DFT results

lanthanum diselenide (LaSe₂) (Immm, no. 71), (010) biaxial strain, ε = +1.5% | GGA-PBEsol | E_strain 3.229 meV per atom | direction-averaged in-plane stress σ_ip (positive for tension) 1.192 GPa